Calculated properties

interstitial H in amorphous InGaZnO4 of low density (5.24 g/cm³), charge -1, as a hydroxyl whose O is bonded to Zn at 1.97 Å, In at 2.14 Å, with the next O 1.82 Å from H
functional: DFT-r2SCAN
remark: a learned potential made the glass; this method's wavenumbers just missed their lab check
ω(O-H), harmonic stretch: 3461 cm-1
r(O–H): 0.978 angstrom
Bader net charge on hydrogen: 0.60 e

interstitial hydrogen in amorphous indium gallium oxide (In:Ga = 2:1), q = +1, O–H group with O–Ga = 2.04 Å, O–In = 2.32, 2.39 Å, H···O = 2.48 Å to the next O
functional: DFT-r2SCAN
remark: a learned potential made the glass; this method's wavenumbers just missed their lab check
ω(O-H), harmonic stretch: 3664 cm-1
r(O–H): 0.971 angstrom
Bader net charge on hydrogen: 0.58 e